First-principles data

Au(111) [Fm-3m] on top of Cu2SnS3(010) [Cc] | r2SCAN+rVV10 (remark: this method failed a lab check: work of separation) | work of separation per unit area 1.24 J/m^2